Simulation summary

[transition-state theory on r²SCAN+rVV10] pristine TiN(100), reaction MoCl5 → MoCl4* + Cl* at a full inhibitor layer of iodoethane (bound by EtI → C2H5* + I*; 1.7 per nm²), less one molecule per cell,, 1.78 nm² cell, gas at 10 Pa (remark: not checked against measurements; an unconfirmed saddle; its electronic state is in doubt; the inhibitors move aside, over an unknown barrier; with estimated vibrations): Arrhenius activation energy referenced to the adsorbed state at 400 °C = 1.12 eV, lg(A/s⁻¹) for the forward reaction of the adsorbed reactant, T = 400 °C = 13.2, log10 of the surface reaction rate constant relative to the adsorbed state, k in s⁻¹, T = 400 °C = 4.8, log10 of the backward rate constant (s⁻¹) at 400 °C = 3.4, log₁₀ of the forward reaction rate per surface site (s⁻¹) at 400 °C, back reaction ignored = 4.0
[transition-state theory on optB88-vdW//r²SCAN+rVV10] amorphous SiO2 with 4.1 OH per 100 Å² of surface, reaction O-[C3H9Si]* + AlHMe2 → O-AlHMe* + [C3H9Si]Me (AlHMe2 = hydridodimethylaluminium) at a full inhibitor layer of (dimethylamino)trimethylsilane (bound by SiMe3(NMe2) + H* → SiC3H9* + C2H7N; 2.8 per nm²), 1.45 nm² cell, gas at 10 Pa (remark: not checked against measurements; one patch of a glass that a learned potential made; the slab has a lower form; with estimated vibrations): log10 of the surface reaction rate constant relative to the adsorbed state, k in s⁻¹, T = 250 °C = -0.2
[transition-state theory on optB88-vdW//r²SCAN+rVV10] clean Ru(0001), bis(acetylacetonato)dicarbonylruthenium adsorbed on a full inhibitor layer of acetic acid (bound by AcOH → C2H3O2* + ½ H2; 7.6 per nm²), less one molecule per cell,, 1.57 nm² cell, gas at 10 Pa (remark: not checked against measurements; with estimated vibrations): log10 of the equilibrium fractional coverage of the molecular (non-dissociated) precursor state at 250 °C, ignoring its reactions = -5.2
[transition-state theory on rev-vdW-DF2//r²SCAN+rVV10] clean Cu(111), reaction Ru(tmm)(CO)3 → Ru(tmm)(CO)2* + CO* (Ru(tmm)(CO)3 = tricarbonyl(trimethylenemethane)ruthenium) at a full inhibitor layer of 2,2,6,6-tetramethyl-3,5-heptanedione (enol) (bound by Hthd → C11H19O2* + ½ H2; 1.3 per nm²), less one molecule per cell,, 1.48 nm² cell, gas at 10 Pa (remark: not checked against measurements; an unconfirmed saddle; the inhibitors move aside, over an unknown barrier; with estimated vibrations): log10 of the backward rate constant (s⁻¹) at 250 °C = 2.8, log₁₀ of the forward reaction rate per surface site (s⁻¹) at 250 °C, back reaction ignored = 0.8